Calculated properties

r2SCAN+rVV10 predicts that the reaction Si2H6(g) → SiH3* + SiH3* (dissociative adsorption; SiH3 goes to the In atom and SiH3 to the As atom) at two bonded surface atoms (bare In and bare As) on adsorbate-free InAs(110) (1.57 nm² simulation cell) has a d(Si–In) at the TS (bond formed) of 2.98 Å, a d(Si–As) at the TS (bond formed) of 2.46 Å, a transition-state interatomic distance of the Si–Si bond broken in the reaction of 2.63 Å and a lower bound on ν‡ (imaginary mode, absolute value) of 127 cm^-1.